(110)-oriented Pd3NiCu2 surface (space group P4/mmm), film thickness 6.2 Å | rev-vdW-DF2+SOC | WF: 5.3 eV
(110)-oriented MgSc3In2 surface (space group P4/mmm), film thickness 7.5 Å | HSE06 | theoretical band gap Eg: 0.0 eV